interstitial fluorine at the Σ3 (111)[1-10] symmetric tilt GB in IrAl (CsCl structure type), most stable interstitial site that displaces no host atom, one solute atom per 0.62 nm² / r²SCAN (remark: not checked against measurements) / segregation energy, E_seg, with the solute at an interstitial site in bulk IrAl as reference (negative for attraction) -2.85 eV
alpha-gallium mononitride, Ga-site Fe neighboring Ga-site Be, most stable geometry for each charge state / DD-r2SCAN (remark: its two charges lie on unlike sites or axes; not checked against measurements) / E(+1/0) - E_VBM 0.16 eV / rate of change with pressure of E_T − E_V for the (+1/0) level 2 meV/GPa / pressure dependence of the (+1/0) level depth below E_C, d(E_C − E_T)/dP 36 meV/GPa
amorphous oxide with a metal composition of In:Ga:Zn = 1:4:1, O atom (neighbours Ga at 1.86 Å (which has 4 O), Ga at 1.91 Å (5 O), In at 2.17 Å (5 O)), quenched sample no. 3, free of defects, convolved with a 1 eV broadening function, energies calibrated on the observed peak of ZnO / r2SCAN with half a core hole (remark: not checked against measurements; a learned potential made the glass) / σ_peak (O K-edge absorption, 1st of 3 peaks) 0.93 Mb / O K-edge absorption cross section at the 2nd of 3 peaks 1.02 Mb / O K-edge XANES peak cross-section (peak 3 of 3) 0.53 Mb
Ge(111):H (1 H per top Ge), etch step (*Ge)SiHF2 → *GeH + SiF2(g) (SiF2 leaving), 1.25 nm² surface cell / r2SCAN+rVV10 / zero-point correction to the activation barrier -0.09 eV / ΔZPE of reaction to the separated products -0.09 eV